Cs2HgSnTe4 (I-42m), (100) surface, 9.0 Å film by DFT-HSE06 → mean nearest-neighbor separation 3.038 Å, extent of the slab's atomic coordinates along the surface normal 7.689 Å, minimum atomic pair distance r_min 2.760 Å
SnSi8C (Cm), (010) surface, 7.4 Å film by rVV10 (remark: doubtful: it includes the strain energy of another functional's geometry) → surface energy per unit area 1.27 J m⁻²
ZrNiCu4 (F-43m) by DFT-r2SCAN → N(E) within ~0.4 eV of EF 0.477 states/eV per atom
Pb3SnS2Se2 (Cmmm) by DFT-PBEsol → calculated occupied-unoccupied gap 0.000 eV
CaSiSr (F-43m, No. 216), (110) face, film thickness 10.4 Å by MS-PBEl → E_vac − E_CBM 2.33 eV
CoNi4Si10 (C2/m, No. 12), antimony-on-silicon substitution (site 1 of 5), 1-in-30 replacement by DFT-PBEsol → N(E) within ~0.4 eV of EF 0.259 states/eV per atom
AuBaO2 (C2/m, No. 12), (110) face, film thickness 20.6 Å by PBEsol+D3(BJ) → electron work function 4.95 eV
ScZn2Ge (P4/mmm) by DFT-r2SCAN → unit-cell parameter a 3.943 Å, lattice parameter c 4.202 Å
La2Cu3GaGe4 (P-4m2) by r²SCAN+D3(BJ) → N(E) within ~0.4 eV of EF 0.245 states/eV per atom
Ge4Ni3PtSi4 (I4/mmm, No. 139) by DFT-PBEsol → B0 141 GPa
Sc4BiS2 (P21/m), neutral Bi-on-Sc antisite (4-fold site), 28-atom cell, from the pure elements by DFT-HSE06 (remark: doubtful: it includes the strain energy of another functional's geometry) → defect formation enthalpy ΔHf 3.19 eV
FeSe2Tl (C2/m, No. 12), (100) face, film thickness 15.4 Å by DFT-HSE06 (remark: not the ground state; doubtful: it includes the strain energy of another functional's geometry) → surface energy per unit area 0.09 J m⁻²
MgC2 (P42/mnm), Br substituting for Mg, 1 in 16 by DD-RSH-CAM → calculated max. energy gap near EF 2.485 eV, calculated occupied-unoccupied gap 2.485 eV, net spin magnetization integrated over the cell 1 μ_B, maximum local spin moment 0.344 μ_B
Rh3Sc2Ti (P4/mmm, No. 123), (110) face, film thickness 8.8 Å by DFT-PBEsol → electron work function 4.12 eV
tetragonal perovskite strontium hafnate by DFT-HSE06 → atomic volume 13.6 Å^3/atom
BaN6 (P21/m), (010) surface, 10.8 Å film by DFT (LDA) (remark: doubtful: it includes the strain energy of another functional's geometry) → surface energy per unit area 0.39 J m⁻²
AgRh2Sr6 (P-31m, No. 162), (10-10) face, film thickness 12.7 Å by r²SCAN+SOC → electron work function 2.35 eV
Nb4Pd5 (I4/mmm, No. 139), neutral palladium-on-niobium antisite, 27-site supercell, μ_Pd at the Pd-rich limit by r²SCAN+SOC (remark: doubtful: it includes the strain energy of another functional's geometry) → defect formation enthalpy ΔHf -0.78 eV
AlRh2Ti (I4/mmm, No. 139) by DFT-PBEsol → B0 216 GPa
NiPt2 (I4_1/amd, No. 141) by DFT-PBEsol → N(E) within ~0.4 eV of EF 1.476 states/eV per atom, spin polarisation of the electronic states near the Fermi level -30.17 %, maximum local spin moment 0.701 μ_B
Ca2IrN2Pd (Pmmm, No. 47) by DFT-r2SCAN → unit-cell parameter a 3.703 Å, cell length b 3.850 Å, lattice parameter c 7.043 Å, density ρ 6.728 g/cm^3, mean nearest-neighbor separation 2.105 Å, mean interatomic distance between palladium and its 2 nearest neighbouring atoms 1.925 Å
ErSeI (Pmmn) by rVV10 (remark: not the ground state) → magnetization M 0.97 Bohr magnetons per atom
IrSrTi (P4/nmm, No. 129) by DFT (LDA) → N(E) within ~0.2 eV of EF 1.095 states/eV per atom
TiCu2 (P6/mmm), (10-10) surface, 3.6 Å film by PET-OMat-S (machine-learned potential) → surface energy per unit area 2.02 J m⁻²